Simulation summary

Q: What does HSE06 ΔSCF on r²SCAN geometries give for a calcium-for-aluminum substitution complexed with a nitrogen monovacancy in 2H-AlN (charge -2, atom: Al with 3 N at 1.92 to 1.98 Å, 1.9 Å from the defect) (remark: such values missed their lab check, which had only other elements)?
A: The core-level Al 2p binding-energy shift (relative to the perfect crystal) is -1.67 eV.